Calculated properties

VCsSSe₂ (space group P1̄), (100) facet, 10.9 Å film by PET-OMat-S (machine-learned potential) => surface energy σ 0.1 J m⁻²
Zn₃Ni₂Pd₂ (space group R3̄m), (101̄1) facet, 3.5 Å film by HSE (remark: doubtful: it includes the strain energy of another functional's geometry) => surface energy σ 1.5 J m⁻²
Ni5Cu (space group P4/mmm), (110) surface, 5.2 Å film by SevenNet-0 (machine-learned potential) => surface energy σ 1.8 J m⁻²
ZrCuAl (space group P-62m), (10-10) surface, 11.3 Å film by HSEsol (remark: doubtful: it includes the strain energy of another functional's geometry) => surface energy σ 2.3 J m⁻²